## vacuum-separated HfO2 (001) slab containing 6 cation planes and constructed from the non-centrosymmetric orthorhombic structure (space group Pca2_1), polarization along c, 1×2 surface cell, positive and negative polar surfaces bearing 2 OH⁻ and 2 H⁺ respectively, Sc-doped (2 on Hf sites, with 1 O vacancy, per 52 Å² cell), dopants in the surface cation layer on the positive side
PBEsol on r2SCAN+rVV10 geometries results
remark: the same calculation in r2SCAN+rVV10 missed its lab check
segregation energy from the film's middle (negative if favorable): 0.009 eV per Sc